Computed values

Formula & Symmetry & Functional & Remark & B/G & Speed of longitudinal sound waves [km/s] & Sound velocity v$_T$ (shear mode) [km/s] & Average elastic wave velocity v$_m$ [km/s] & Debye temp. [K] & κ$_{min}$ [W/(m K)] \\
\hline
Sc2Mg5In & Amm2 & r²SCAN & metallic, and in good metals electrons carry most of the heat & 1.85 & 5.36 & 3.00 & 3.34 & 353 & 0.80 \\
indium hafnium oxide (In$_2$HfO$_5$) & Pnma & r²SCAN & - & 2.53 & 5.57 & 2.83 & 3.17 & 404 & 1.1 \\
silver bismuth titanium sulfide (Ag$_3$Bi$_3$TiS$_8$) & R$\bar{3}$m & r²SCAN & - & 3.07 & 3.78 & 1.80 & 2.03 & 213 & 0.51 \\
Ti-V-Al compound Ti$_3$VAl$_2$ & Cmmm & r²SCAN & metallic, and in good metals electrons carry most of the heat & 2.55 & 6.57 & 3.33 & 3.74 & 443 & 1.2 \\